First-principles data

[r2SCAN meta-GGA] FePd [I41/amd]: density ρ = 9.79 g cm⁻³, energy above the convex hull of competing phases = 53 meV atom⁻¹, cohesion energy = 4.45 eV per atom, DOS at the Fermi level = 0.99 per eV per atom